Calculated properties

Formula, System, Theory, Remark, Magnitude of the electrostatic potential step across it [V], Height difference h between the uppermost and lowermost atomic planes [Å]
monolayer SiS in the SnS structure, "lowest form kept from a search in a 2×2 cell, on the polar form's lattice, space group Pc", r2SCAN+rVV10, "not checked against measurements; only roughly relaxed, and may have returned to the polar or another known form", 0.17, 3.10